First-principles data

TASK on r2SCAN+rVV10 geometries predicts that an orthorhombic (Pca2_1) Hf0.5Zr0.5O2(001) ferroelectric capacitor with Ti-terminated TiN(111) electrodes at zero bias (8 cation planes thick, ordered alloy, rock-salt TiN strained to fit the film, abrupt single-domain model, polarization counted from cubic fluorite, with Ru in place of the metal of the electrode's first plane at its top interface) (remark: not checked against measurements; such voltages were far off in lab checks, mostly with the wrong sign) has a top-minus-bottom electron barrier asymmetry at D = 0, expressed as a voltage of 1.34 V.

PBEsol on r2SCAN+rVV10 geometries gives the Mo/o-Hf0.5Zr0.5O2/Mo stack in short circuit ((001)-oriented Pca2_1 film, (110)-oriented metal) (8 cation planes thick, ordered alloy, bcc Mo strained to fit the film, abrupt single-domain model, polarization counted from cubic fluorite, with 1/6 O removed for each outermost cation at its top interface) (remark: not checked against measurements; such voltages were far off in lab checks, mostly with the wrong sign) a top-minus-bottom electron barrier asymmetry at D = 0, expressed as a voltage of 0.08 V.

r2SCAN+rVV10 gives a metal-ferroelectric-metal stack of (111)-oriented Pca2_1 Hf0.5Zr0.5O2 and Pt(111) electrodes at zero bias (6 cation planes thick, ordered alloy, fcc Pt strained to fit the film, abrupt single-domain model, polarization counted from cubic fluorite, with Ta in place of all the outermost cations and 1/2 O added for each outermost cation at its top interface) (remark: not checked against measurements; an electrode reconstructed; such voltages were far off in lab checks, mostly with the wrong sign) a top-minus-bottom electron barrier asymmetry at D = 0, expressed as a voltage of -0.40 V.

r2SCAN+rVV10 predicts that the W/o-HfO2/W stack in short circuit ((001)-oriented Pca2_1 film, (110)-oriented metal) (8 cation planes thick, bcc W strained to fit the film, abrupt single-domain model, polarization counted from cubic fluorite, with 1/2 O removed and 1/2 N added for each outermost cation at its top interface) (remark: not checked against measurements; such voltages were far off in lab checks, mostly with the wrong sign) has a top-minus-bottom electron barrier asymmetry at D = 0, expressed as a voltage of -0.44 V.

r2SCAN+rVV10 gives a wurtzite Al0.67Sc0.33N(0001) capacitor with short-circuited Mo(110) electrodes (8 cation planes thick, ordered alloy with zigzag chains of the rarer cation, bcc Mo strained to fit the film, abrupt single-domain model, with 1/3 N removed and 1/3 O added for each outermost cation at its top interface) (remark: not checked against measurements; such voltages were far off in lab checks, mostly with the wrong sign) a top-minus-bottom electron barrier asymmetry at D = 0, expressed as a voltage of -0.26 V.

LDA on r2SCAN+rVV10 geometries predicts that a shorted capacitor of polar (Pca21) ZrO2 (001) between W(110) electrodes (8 cation planes thick, bcc W strained to fit the film, abrupt single-domain model, polarization counted from cubic fluorite, with 1/2 F added for each outermost cation at its top interface) (remark: not checked against measurements; such voltages were far off in lab checks, mostly with the wrong sign) has a top-minus-bottom electron barrier asymmetry at D = 0, expressed as a voltage of -0.17 V.

LDA on r2SCAN+rVV10 geometries predicts that a shorted capacitor of tetragonal (P4mm) PbZr0.5Ti0.5O3 (001) between Cu(001) electrodes (16 cation planes thick, ending in (Zr,Ti)O2 below and PbO above, ordered alloy, fcc Cu strained to fit the film, single domain) (remark: not checked against measurements; an interface reacted; a band edge may be pinned at the Fermi level; such voltages were far off in lab checks, mostly with the wrong sign) has a top-minus-bottom electron barrier asymmetry at D = 0, expressed as a voltage of 0.11 V.

RPBE on r2SCAN+rVV10 geometries gives the Ru(0001)/w-Al0.67Sc0.33N(0001)/Ru(0001) junction in short circuit (8 cation planes thick, ordered alloy with zigzag chains of the rarer cation, hcp Ru strained to fit the film, abrupt single-domain model, with 1 N added for each outermost cation at its top interface) (remark: not checked against measurements; such voltages were far off in lab checks, mostly with the wrong sign) a top-minus-bottom electron barrier asymmetry at D = 0, expressed as a voltage of 0.61 V.